DFT results

Task: estimate the rev-vdW-DF2 result for the band of the rock of CH3 bonded to Si (mixed with the antisymmetric Si-C stretch of CH3 bonded to Si; the 2nd highest in wavenumber of 3 such; 2 modes per cell) at the reacting site after the step O-H* + SiMe3(NMe2) → O-SiMe3* + HNMe2 on hydroxylated monoclinic HfO2(-111) slab carrying 2.3 bridging and 2.3 terminal OH groups per square nanometer (1.3 nm² cell) (remark: not checked against measurements; the product may have lower forms).
Answer: I_IR per cell (E ⊥ surface) 0.2 km/mol

Task: estimate the HSE06//r2SCAN+rVV10 result for the reaction 1/2 H2(g) → H(surface) on initially bare Si(100), with buckled dimers (p(2×2)), after adsorbing 1.7 H per nm² (1.18 nm² cell) (remark: r2SCAN+rVV10 missed its lab check on metals).
Answer: ΔE_r averaged over coverage from 0 to this value -1.06 eV

Q: What does LDA give for layered hexagonal (held flat) Al0.75Sc0.25N with Ge on 18.8% of the cation sites and compensating vacancies on 6.25% of the cation sites (stress-free, one quasi-random Al24Sc12Ge9N48 cell) (remark: not checked against measurements)?
A: The ΔE relative to wurtzite is 116.1 meV per formula unit.

Task: estimate the r2SCAN result for the complex formed by a P-for-C substitution and an interstitial O atom in 4H-silicon carbide in No. 186 (4H polytype, charge -1, on the C site with 4 Si at 1.89 Å).
Answer: 3-atom average of the C net atomic charge (Bader) at 3.7 Å from the defect center -2.67 e, net Bader charge of one silicon atom located 4.3 Å from the centre of the defect 2.71 e, net Bader charge of one carbon atom located 4.7 Å from the centre of the defect -2.72 e and net Bader charge of one silicon atom located 5.3 Å from the centre of the defect 2.76 e

Task: estimate the HSE06-D3(BJ)//r2SCAN+rVV10 result for the reaction O-SiHMe2* + H2O → O-SiMe2(OH)* + H2 (co-reactant's ligand exchange; following O-H* + SiH2Me2 → O-SiHMe2* + H2; the grafted Si is bonded to one O of the surface) on a-SiO2 surface, OH coverage 4.1 nm⁻² (1.45 nm² cell) (remark: r2SCAN+rVV10 missed its lab check on barriers; one patch of a glass that a learned potential made).
Answer: activation barrier relative to the adsorbed state 1.37 eV, transition-state energy relative to the separated reactants 0.89 eV and reverse reaction barrier relative to the adsorbed product state 2.12 eV

Q: What does HSE06 give for substitutional Sn on an In site near the amorphous Al2O3/amorphous In3GaZn2O8 interface (2.4 Å into the amorphous In3GaZn2O8 from interface 1) (remark: one site in one model; shallow levels aren't counted)?
A: The thermodynamically stable charge state for all Fermi levels in the gap of amorphous In3GaZn2O8 is 1 e.

Q: What does PBEsol give for the densely packed, square-faceted A step on the (111) facet of platinum in No. 225 (unreconstructed, one layer high, from the vicinal (557) surface with terraces 13.6 Å wide)?
A: The decrease in step formation energy per step period upon structural relaxation is 232 meV, the excess broken bonds over the flat terrace per repeat unit of the step edge (bond length ≤ 3.32 Å) is 2, the translational period parallel to the ledge is 2.77 angstrom and the h_step is 2.26 angstrom.

Task: estimate the r2SCAN+rVV10 result for a surface O atom (bonded to 3 Al; accepting an H bond from O; 2.9 Å below the adsorbate-free surface's top heavy atom) beside reacted CF3COOH (split into C2F3O2 (on Al) and H (on O)) on a-Al2O3 with OH coverage of 7.2 nm⁻² (coverage 0.90 per nm²) (remark: one small patch, and a learned potential made the glass; the surface is metastable, as it has a lower form; other products may be lower).
Answer: O-Al bond length (min) 1.81 angstrom, longest O–Al bond length 1.90 angstrom and H···A hydrogen-bond length (accepted from O) 1.61 angstrom

Task: estimate the rev-vdW-DF2 result for cleavage of hydrogen from surface-bound COOH, with CO2 and H both staying adsorbed, on NiSi2(111) terminated by silicon (remark: this method missed its lab check).
Answer: forward barrier E_a,fwd, referenced to the adsorbed reactant 0.79 eV

Task: estimate the PBE0-D3(BJ) on r2SCAN+rVV10 geometries result for one triplet O2 molecule in amorphous SiOCN network in which 11% of the atoms are hydrogen (simulation cell Si40O40N18C10H14) (remark: not checked against measurements; the glass is a bond-switching model; the search can miss sites where the gas takes an electron or reacts; in some cells the barrier is only a lower bound for its path).
Answer: energy barrier for permeation from the gas phase to the highest saddle point on the most favourable path through the glass, median across 5 simulation cells 0.61 eV and median migration energy E_m of 5 model cells (deepest site to the peak of the lowest-barrier path across the glass) 0.87 eV

Q: What does scalar-relativistic CCSD(T) give for a pair of neutral Os and Au atoms in vacuum (lowest electronic state found, relative to the separate atoms) (remark: not checked against measurements)?
A: The interaction potential at an internuclear distance of 0.45 Å is 7874.1 eV, the interaction potential at an internuclear distance of 1 Å is 325.7 eV and the interaction potential at an internuclear distance of 1.1 Å is 202.0 eV.

Q: What does transition-state theory on rev-vdW-DF2//r2SCAN+rVV10 give for bis(ethylcyclopentadienyl)ruthenium adsorbed on a full inhibitor layer of (dimethylamino)trimethylsilane (bound by SiMe3(NMe2) + H* → SiC3H9* + C2H7N; 2.0 per nm²) on OH- and NH-terminated β-Si3N4(0001) (6.0 OH/nm², 6.0 NH/nm²) (1.50 nm² cell) (remark: not checked against measurements; the slab has a lower form; with estimated vibrations)?
A: The decadic logarithm of the molecular desorption rate constant in s⁻¹ at 150 °C is 12.9.